Simulation summary

When one Al atom on defect-free freestanding single-layer 1T-PtSe$_{2}$ is calculated with r²SCAN+rVV10 (remark: not checked against measurements; may not be converged; a trap on the path costs more to leave), the penetration barrier through the sheet from the landing site is 0.01 eV.

We ran DFT-r2SCAN on H_i near the interfaces of the Hf$_{0.5}$Zr$_{0.5}$O$_{2}$/SiO$_{2}$/Si(001) stack (Δz = 6.5 Å into Si from interface 1 (top (001) face, Si against SiO$_{2}$), 2 Si bonded in the +1 state, 1 Si in the -1 state) (remark: one site in one model; shallow levels aren't counted; its depth differs with its charge) and found that its most stable defect charge state with the Fermi energy at the top of the silicon valence band is 1 e and its defect charge state with the Fermi level at the Si conduction band edge is -1 e.

When the step along [010] on the (100) surface of Cu (Fm-3m) (unreconstructed, one layer high, from the vicinal (701) surface with terraces 12.5 Å wide) is calculated with DFT-PBEsol (remark: such dipoles came out smaller than the few measured ones), the step dipole moment per repeat unit (positive when it reduces the work function) is 0.100 D.

When a surface Mo atom (bonded to 10 Mo, and to O and C of the adsorbate; level with the adsorbate-free surface's top heavy atom; one of 3 alike) beside intact adsorbed tricarbonyl(2,3-dimethylbutadiene)ruthenium on adsorbate-free Mo(110) (at a coverage of 0.89/nm²) is calculated with PBEsol ΔSCF on r²SCAN+rVV10 geometries (remark: its lab check passed, but had no case like this; at best metastable, as a reacted form is lower), the E$_{B}$(Mo 3d5/2) (E$_{F}$ = 0, calibrated to one experimental line) is 227.84 eV and the ΔBE(Mo 3d5/2) vs. the substrate peak is -0.06 eV.

We ran r²SCAN+rVV10 on the reaction O-InCl2* + H2O → O-InCl(OH)* + HCl (co-reactant's ligand exchange; following O-H* + InCl3 → O-InCl2* + HCl; the grafted In is bonded to three O of the surface) on a-InGaZnO$_{4}$ with 6.9 OH/nm² (A = 1.16 nm² per surface cell) (remark: one patch of a glass that a learned potential made) and found that its zero-point correction to E$_{ads}$ before reaction is 0.13 eV and its ZPE correction to the reaction energy, separated reactants → separated products is -0.02 eV.

When the gas-phase reaction Fe(dmap)3 → Fe(dmap)2 + dmap (dmap: 1-dimethylamino-2-propoxo) is calculated with a collision-limit estimate on PBE0-D3(BJ) (remark: not checked against measurements; a ground state's spin is unsure), the common logarithm of an upper bound on the high-pressure-limit rate constant in s⁻¹ at 200 °C is -5.6, the common logarithm of an upper bound on the high-pressure-limit rate constant in s⁻¹ at 300 °C is -0.9 and the common logarithm of an upper bound on the high-pressure-limit rate constant in s⁻¹ at 400 °C is 2.4.

We ran HISS on H interstitial in amorphous In-Ga-O (In:Ga = 1:5) (180-atom model no. 7) (remark: a learned potential made the glass; the activation energy is too high, to judge by measurements) and found that its long-range migration barrier from the lowest-energy site, charge state +1 is 1.59 eV.

We ran r²SCAN ΔSCF on HSE06 geometries on an O atom (bonded to 1 Al at 1.70 Å and 1 Hf at 1.90 Å with an angle of 148°; 5.2 Å from the defect's centre; 0.6 Å into the amorphous Al2O3 from the interface) at interstitial H (charge -1; 0.1 Å into the amorphous HfO2 from the interface) in a stack of amorphous Al$_{2}$O$_{3}$ with an amorphous HfO$_{2}$ overlayer (remark: atoms' shifts narrowly missed their lab check; one small model of the interface; includes a wider rearrangement of the stack) and found that its O 1s core-level shift (CLS) referenced to the same atom in the defect-free cell is -0.85 eV.

When α-AsRh$_{2}$ is calculated with DFT-r2SCAN (remark: not checked against measurements), the S$_{h}$,closed/S$_{FS}$ (area ratio, closed hole pockets to total Fermi surface) is 100 %.

When interstitial O in amorphous Ga-Zn oxide (Ga:Zn = 5:1) (at a site where it rests at charge 0 as a peroxide ion, with O bonded to Zn at 2.05 Å, Ga at 2.11 Å, Ga at 2.34 Å, and O bonded to Ga at 1.83 Å, Fermi level at the conduction band minimum, against ½O2) is calculated with DD-PBE0 (remark: a learned potential made the glass; not checked against measurements, and a related check on crystals missed; a single hole may be bound too weakly; one site in one model), the energy of formation for charge state -1 is -0.70 eV.

When the reaction CH2NH2* → CHNH2* + H* on Al-terminated θ-CuAl2(001) is calculated with rev-vdW-DF2, the d(C–H) at the transition state for the bond being cleaved is 1.62 Å, the magnitude of the TS imaginary frequency with the slab atoms held fixed is 1168 cm-1, the net Bader charge of the adsorbate at the transition state is -1.49 e and the zero-point energy correction to the forward activation energy is -0.18 eV.

When the recoil ejection of OH from the surface of amorphous HfO2 with 6.7 OH per nm² (kick along the outward normal to the group OH as a whole, which has 1 O-Hf bond to the surface and whose O lies 0.54 Å below the highest atom, 1.19 nm² cell at 0 K) is calculated with DFT-r2SCAN (remark: not checked against measurements; a learned potential made the glass), the unrelaxed binding energy of OH (cost of removal as a neutral unit, all atoms fixed) is 5.93 eV.